DFT results

Formula  Symmetry  Functional  Minimum optical phonon frequency ω_min at the Γ point (imaginary modes negative) [cm⁻¹]
HfWN2O2  Pc  GGA-PBEsol  119.1
WTiIr₂O₈  Immm  PET-OMat-S (machine-learned potential)  95.56